Calculated properties

Compound, Space group, Functional, Remark, Excess enthalpy over a mechanical mixture of I-43d Si3N4 and I-43d Ge3N4 [meV per atom]
ordered Si0.5Ge2.5N4, No. 82, HSEsol, doubtful: it includes the strain energy of another functional's geometry, 3.109